Calculated properties

Ge dangling bond back-bonded to three O atoms near the GeO2/Ge(001) interface, 3.7 Å into the amorphous GeO2 from interface 2, total charge 0, reaction: Ge-H + HCl → Ge-Cl + H2 by HSE (remark: one path at one site in one model; the reactants have a lower arrangement; not checked against measurements) -> ΔEIS relative to a lone neutral passivated DB and HCl gas 0.05 eV
HfZrO4 (Pc), Mg on Hf's site next to Sc on Hf's site, an ordered alloy, in its lowest form at each charge by HSE (remark: not checked against measurements) -> lowest diagonal component of the elastic dipole tensor in its principal axes, for charge state -1 and a Fermi level at the valence band edge (positive if it swells the crystal) -3.6 eV, second-largest principal value of the elastic dipole tensor Pij at q = -1 with the Fermi level at the valence band edge (positive sign for expansion) 6.8 eV, largest eigenvalue of the defect force-dipole tensor at charge -1, with the Fermi level at the valence band edge (positive when the defect expands the lattice) 11.0 eV
dissociation of adsorbed Si2Cl6 into 2 SiCl3* on Si-terminated CoSi2(111) precovered with 5.4 CH2CHCH2 nm⁻², 1.12 nm² cell by harmonic transition-state theory on RPBE//rev-vdW-DF2 (remark: the surface itself rearranges; no saddle, and the path may rise further; may be too fast, as any rise to the separated fragments isn't counted; the reactant is unbound in this method, so this means little) -> log10 of the forward rate constant in s⁻¹ at 200 °C -12.3, log10 of the forward rate constant in s⁻¹ at 300 °C -7.6, log10 of the forward rate constant in s⁻¹ at 400 °C -4.3
the third transition state in the aqueous cleavage of the W-O bond of WO2(OH)-OWO2OH (a cluster model of WO3) by F⁻, 4 further explicit waters, etchant at 1 mol/L, a path on which the metal first binds the new group; at this point: W-O breaks by B3LYP-D4/C-PCM -> W(central)–O(leaving) bond length 3.224 angstrom, unsigned wavenumber of the imaginary mode 48 cm^-1